{"formula": "tetragonal tricadmium silicate (Cd3SiO5)", "sg": "#129", "case": "Li_Cd, Wyckoff position 4d (0, 0, 0)", "xc": "r2SCAN with HSE06 band edges", "remark": "further charges may be stable", "0–0 transition energy for electron capture starting from charge state 0 [eV]": 1.55, "relaxation energy E_rel (electron capture, initial charge 0) [eV]": 1.14, "mean phonon energy Eph for capture of an electron by the 0 charge state [meV]": 35, "Huang–Rhys factor S (lower bound, electron capture, q = 0)": 32.3, "classical ΔEb for nonradiative electron capture at charge 0 [eV]": 0.04}
{"formula": "zircon-type ScVO4", "sg": "I41/amd", "case": "V on Sc's site", "xc": "r2SCAN with HSE06 band edges", "remark": "further charges may be stable", "(+2/+1) thermodynamic transition level above the valence band edge [eV]": 1.54, "(+2/+1) thermodynamic transition level below the conduction band edge [eV]": 2.62, "(+1/0) thermodynamic transition level above the valence band edge [eV]": 2.25, "(+1/0) thermodynamic transition level below the conduction band edge [eV]": 1.91}